At the HSE06 on r2SCAN+rVV10 geometries level, tetragonal (P42/nmc) HfO2 with Ba on 3.12% of the cation sites and compensating vacancies on 1.56% of the O sites (clamped to the polar phase's (001) plane at -1% biaxial strain, in its own lowest orientation, one quasi-random Hf31BaO63 cell) (remark: the same calculation in r2SCAN+rVV10 missed its lab check; the tetragonal cell is distorted, and is tetragonal only on average) shows an energy relative to the polar orthorhombic Pca2_1 film of 61.5 meV per formula unit.
According to r²SCAN, polar orthorhombic (Pca21) ZrO2 with Ce on 6.25% of the cation sites (coherent with the (001) plane of the polar phase at +1% biaxial strain, in its own most stable orientation, one SQS supercell (Zr30Ce2O64)) (remark: not checked against measurements) has an energy relative to the polar orthorhombic Pca2_1 film of -4.4 meV per formula unit.
At the r2SCAN+rVV10 level, monoclinic (P21/c) Hf0.5Zr0.5O2 with Gd on 6.25% of the cation sites and compensating vacancies on 1.56% of the O sites (clamped to the polar phase's (001) plane at 0% biaxial strain, in its own lowest orientation, one quasi-random Hf15Zr15Gd2O63 cell) (remark: not checked against measurements) shows an energy relative to the polar orthorhombic Pca2_1 film of -16.1 meV per formula unit.
At the HSE06 on r2SCAN+rVV10 geometries level, antipolar orthorhombic (Pbca) ZrO2 with Ba on 3.12% of the cation sites and compensating vacancies on 1.56% of the O sites (clamped to the polar phase's (001) plane at +2% biaxial strain, in its own lowest orientation, one quasi-random Zr31BaO63 cell) (remark: not checked against measurements) shows an energy relative to the polar orthorhombic Pca2_1 film of -17.8 meV per formula unit.
According to r2SCAN+rVV10, tetragonal (P42/nmc) ZrO2 with Gd on 6.25% of the cation sites and compensating vacancies on 1.56% of the O sites (clamped to the polar phase's (001) plane at +3% biaxial strain, in its own lowest orientation, one quasi-random Zr30Gd2O63 cell) (remark: this method missed its lab check; the tetragonal cell is distorted, and is tetragonal only on average) has an energy relative to the polar orthorhombic Pca2_1 film of -10.5 meV per formula unit.
According to PBEsol, antipolar orthorhombic (Pbca) HfO2 with Ca on 3.12% of the cation sites and compensating vacancies on 1.56% of the O sites (clamped to the polar phase's (111) plane at +2% biaxial strain, in its own lowest orientation, one quasi-random Hf31CaO63 cell) (remark: not checked against measurements) has an energy relative to the polar orthorhombic Pca2_1 film of -5.2 meV per formula unit.
According to HSE06 on r2SCAN+rVV10 geometries, t-HfO2:Al (P42/nmc) with 6.25% Al on the cation sublattice and 1.56% charge-compensating V_O on the O sublattice (coherent with the (111) plane of the polar phase at -2% biaxial strain, in its own most stable orientation, one SQS supercell (Hf30Al2O63)) (remark: the same calculation in r2SCAN+rVV10 missed its lab check; the polar phase is strongly distorted; the tetragonal cell is distorted, and is tetragonal only on average) has an energy relative to the polar orthorhombic Pca2_1 film of -0.8 meV per formula unit.
At the PBEsol level, HfO2 in the antipolar orthorhombic phase, space group Pbca (No. 61) (polar-phase (001) in-plane lattice, ε∥ = -3%, this phase in its lowest-energy epitaxial orientation) (remark: not checked against measurements) shows an energy relative to the polar orthorhombic Pca2_1 film of -92.4 meV per formula unit.
At the HSE06 on r2SCAN+rVV10 geometries level, monoclinic Hf0.5Zr0.5O2, space group P21/c, doped with magnesium (3.12% of cation sites) and containing 1.56% compensating oxygen vacancies (coherent with the (111) plane of the polar phase at -2% biaxial strain, in its own most stable orientation, one SQS supercell (Zr16Hf15MgO63)) (remark: not checked against measurements; the monoclinic phase is strongly distorted) shows an energy relative to the polar orthorhombic Pca2_1 film of -15.9 meV per formula unit.
According to PBEsol, antipolar orthorhombic (Pbca) HfO2 with Si on 6.25% of the cation sites (clamped to the polar phase's (001) plane at 0% biaxial strain, in its own lowest orientation, one quasi-random Hf30Si2O64 cell) (remark: not checked against measurements) has an energy relative to the polar orthorhombic Pca2_1 film of 27.6 meV per formula unit.
At the r2SCAN+rVV10 level, polar orthorhombic (Pca21) ZrO2 (clamped to the polar phase's (111) plane at +1% biaxial strain, in its own lowest orientation) (remark: not checked against measurements) shows an energy relative to the polar orthorhombic Pca2_1 film of 0.0 meV per formula unit.
According to r²SCAN, Hf0.5Zr0.5O2 in space group Pca2₁ (No. 29) (coherent with the (111) plane of the polar phase at -1% biaxial strain, in its own most stable orientation, one SQS supercell (Hf16Zr16O64)) (remark: not checked against measurements) has an energy relative to the polar orthorhombic Pca2_1 film of 0.0 meV per formula unit.
At the HSE06 on r2SCAN+rVV10 geometries level, non-polar orthorhombic (Pbcn) HfO2 with Ce on 6.25% of the cation sites (clamped to the polar phase's (001) plane at -3% biaxial strain, in its own lowest orientation, one quasi-random Hf30Ce2O64 cell) (remark: not checked against measurements) shows an energy relative to the polar orthorhombic Pca2_1 film of -75.5 meV per formula unit.
At the HSE06 on r2SCAN+rVV10 geometries level, t-Hf0.5Zr0.5O2:Ca (P42/nmc) with 3.12% Ca on the cation sublattice and 1.56% charge-compensating V_O on the O sublattice (coherent with the (111) plane of the polar phase at -1% biaxial strain, in its own most stable orientation, one SQS supercell (Zr16Hf15CaO63)) (remark: the same calculation in r2SCAN+rVV10 missed its lab check; the tetragonal cell is distorted, and is tetragonal only on average) shows an energy relative to the polar orthorhombic Pca2_1 film of 27.6 meV per formula unit.
According to r2SCAN+rVV10, monoclinic HfO2, space group P21/c, with Ti substituted on 6.25% of the cation sublattice (coherent with the (001) plane of the polar phase at -1% biaxial strain, in its own most stable orientation, one SQS supercell (Hf30Ti2O64)) (remark: not checked against measurements) has an energy relative to the polar orthorhombic Pca2_1 film of -41.0 meV per formula unit.
According to LDA, t-Hf0.5Zr0.5O2:Ga (P42/nmc) with 6.25% Ga on the cation sublattice and 1.56% charge-compensating V_O on the O sublattice (coherent with the (111) plane of the polar phase at 0% biaxial strain, in its own most stable orientation, one SQS supercell (Hf15Zr15Ga2O63)) (remark: the same calculation in r2SCAN+rVV10 missed its lab check; the tetragonal cell is distorted, and is tetragonal only on average) has an energy relative to the polar orthorhombic Pca2_1 film of 2.8 meV per formula unit.
According to HSE06 on r2SCAN+rVV10 geometries, monoclinic Hf0.5Zr0.5O2, space group P21/c, doped with yttrium (6.25% of cation sites) and containing 1.56% compensating oxygen vacancies (coherent with the (111) plane of the polar phase at 0% biaxial strain, in its own most stable orientation, one SQS supercell (Hf15Zr15Y2O63)) (remark: not checked against measurements; the monoclinic phase is strongly distorted) has an energy relative to the polar orthorhombic Pca2_1 film of 16.1 meV per formula unit.
According to r²SCAN, monoclinic (P21/c) ZrO2 with Mg on 3.12% of the cation sites and compensating vacancies on 1.56% of the O sites (clamped to the polar phase's (111) plane at 0% biaxial strain, in its own lowest orientation, one quasi-random Zr31MgO63 cell) (remark: not checked against measurements; the monoclinic phase is strongly distorted) has an energy relative to the polar orthorhombic Pca2_1 film of 25.5 meV per formula unit.
At the HSE06 on r2SCAN+rVV10 geometries level, t-ZrO2:Y (P42/nmc) with 6.25% Y on the cation sublattice and 1.56% charge-compensating V_O on the O sublattice (coherent with the (111) plane of the polar phase at -3% biaxial strain, in its own most stable orientation, one SQS supercell (Zr30Y2O63)) (remark: the same calculation in r2SCAN+rVV10 missed its lab check; the tetragonal cell is distorted, and is tetragonal only on average) shows an energy relative to the polar orthorhombic Pca2_1 film of -39.8 meV per formula unit.
At the r²SCAN level, polar orthorhombic (Pca21) Hf0.5Zr0.5O2 with Ce on 6.25% of the cation sites (coherent with the (001) plane of the polar phase at 0% biaxial strain, in its own most stable orientation, one SQS supercell (Hf15Zr15Ce2O64)) (remark: not checked against measurements) shows an energy relative to the polar orthorhombic Pca2_1 film of 0.0 meV per formula unit.
According to r²SCAN, the polar Pca2₁ phase of Hf0.5Zr0.5O2 with 6.25 cat.% Al and compensating vacancies on 1.56% of O sites (coherent with the (001) plane of the polar phase at 0% biaxial strain, in its own most stable orientation, one SQS supercell (Hf15Zr15Al2O63)) (remark: not checked against measurements) has an energy relative to the polar orthorhombic Pca2_1 film of 0.0 meV per formula unit.
According to HSE06 on r2SCAN+rVV10 geometries, polar orthorhombic (Pca21) Hf0.5Zr0.5O2 with Si on 6.25% of the cation sites (coherent with the (111) plane of the polar phase at -2% biaxial strain, in its own most stable orientation, one SQS supercell (Hf15Zr15Si2O64)) (remark: not checked against measurements) has an energy relative to the polar orthorhombic Pca2_1 film of 0.0 meV per formula unit.
According to HSE06 on r2SCAN+rVV10 geometries, the polar Pca2₁ phase of ZrO2 with 6.25 cat.% Sc and compensating vacancies on 1.56% of O sites (coherent with the (111) plane of the polar phase at -1% biaxial strain, in its own most stable orientation, one SQS supercell (Zr30Sc2O63)) (remark: not checked against measurements) has an energy relative to the polar orthorhombic Pca2_1 film of -0.7 meV per formula unit.
According to LDA, monoclinic (P21/c) ZrO2 with Ti on 6.25% of the cation sites (clamped to the polar phase's (001) plane at +2% biaxial strain, in its own lowest orientation, one quasi-random Zr30Ti2O64 cell) (remark: not checked against measurements) has an energy relative to the polar orthorhombic Pca2_1 film of -71.8 meV per formula unit.